H-passivated Si(100)-2×1 with each dimer atom bonded to one H, reaction Si-H* + SnCl4 → Si-Cl* + SnHCl3, simulation cell cross-section 1.18 nm² / rev-vdW-DF2//r²SCAN+rVV10 (remark: r2SCAN+rVV10 missed its lab check on barriers) / activation barrier (from the adsorbed state): 0.89 eV / transition-state energy (relative to the separated reactants): 0.53 eV
methylated amorphous SiO2 as a model for SiOCH, with 2.8 Si–CH3 nm⁻² and 1.4 OH nm⁻², reaction O-H* + BuCN → O-(BuCN·H)* (BuCN = pentanenitrile), simulation cell cross-section 1.45 nm² / HSE06-D3(BJ)//r²SCAN+rVV10 (remark: r2SCAN+rVV10 missed its lab check on barriers; one patch of a glass that a learned potential made; the slab may have a lower form) / activation barrier (from the adsorbed state): 2.30 eV / transition-state energy (relative to the separated reactants): 1.30 eV
amorphous Si3N4 with 4.3 NH2 and 4.3 NH per nm², reaction N-H* + RuCp2 → N-Ru(C5H5)* + CpH (RuCp2 = bis(cyclopentadienyl)ruthenium), 1.16 nm² cell / HSE06-D3(BJ)//r²SCAN+rVV10 (remark: r2SCAN+rVV10 missed its lab check on barriers; its edge-sharing tetrahedra may be unusually reactive; one patch of a glass that a learned potential made; the slab has a lower form) / activation barrier (from the adsorbed state): 2.75 eV / transition-state energy (relative to the separated reactants): 1.86 eV
clean Si(001)-(2×1) surface, εxx = εyy = −3.0%, reaction Ge (adatom) + Si (top layer) → Ge (top layer) + Si (adatom) (an adatom's exchange into the top layer), periodic surface cell, 2.22 nm² / RPBE//r²SCAN+rVV10 (remark: not checked against measurements; a spin crossing wasn't calculated; a structure isn't fully relaxed; its electronic state is in doubt) / activation barrier: 1.25 eV / reverse barrier: 0.90 eV
clean TiN(100), reaction Ru(dmbd)(CO)3 → Ru(dmbd)(CO)2* + CO* (Ru(dmbd)(CO)3 = tricarbonyl(2,3-dimethylbutadiene)ruthenium) at a full inhibitor layer of ethanol (bound by EtOH → C2H5O* + ½ H2; 6.7 per nm²), less one molecule per cell,, simulation cell cross-section 1.78 nm² / rev-vdW-DF2//r²SCAN+rVV10 (remark: not checked against measurements; its electronic state is in doubt) / activation barrier (from the adsorbed state): 2.14 eV
hydroxylated (-111) surface of monoclinic HfO2, bearing 2.3 terminal and 2.3 bridging OH groups per square nanometre, reaction O-H* + Hf(NEt2)4 → O-Hf(NEt2)3* + HNEt2 (first ligand exchange), periodic surface cell, 1.31 nm² / r²SCAN+rVV10 (remark: this method missed its lab check on barriers; crowded by its periodic images) / activation barrier (from the adsorbed state): 0.02 eV / transition-state energy (relative to the separated reactants): -2.05 eV / reverse barrier (from the adsorbed products): 0.22 eV